DFT results

Ti2TaAl3 in No. 65, (010) face, 5.9 Å film by optB88-vdW -> density of states within about 0.2 eV of the Fermi level 0.979 states/eV per atom
MgTi in No. 129, (101) face, 10.9 Å film by SCAN+rVV10 -> density of states within about 0.2 eV of the Fermi level 0.711 states/eV per atom
ZrTaC, (110)-oriented film, about 9 Å thick (on the ordered crystal's own axes), with B for the outermost C by hybrid DFT (HSE06) -> density of states within about 0.2 eV of the Fermi level 0.405 states/eV per atom
Nb8In in No. 139, (100) face, 19.7 Å film by HSEsol -> density of states within about 0.2 eV of the Fermi level 0.827 states/eV per atom
FeCo2Ni in No. 160, (11-20) face, 3.7 Å film by DFT-PBEsol -> density of states within about 0.2 eV of the Fermi level 1.301 states/eV per atom, spin polarisation near the Fermi level -74.37 %, largest spin moment on one atom 2.915 μB
TaNi2Ga in No. 225, (110) face, 6.3 Å film by r²SCAN+rVV10 -> density of states within about 0.2 eV of the Fermi level 0.795 states/eV per atom
VCr2Mn in No. 216, (110) face, 4.0 Å film by rMS-RPBEl (remark: doubtful) -> density of states within about 0.2 eV of the Fermi level 0.805 states/eV per atom, spin polarisation near the Fermi level -54.90 %, largest spin moment on one atom 3.346 μB
Sc5PtAu4 in P4/mmm, (110) surface, 9.4 Å film by DFT (r2SCAN) (remark: doubtful) -> density of states within about 0.2 eV of the Fermi level 0.753 states/eV per atom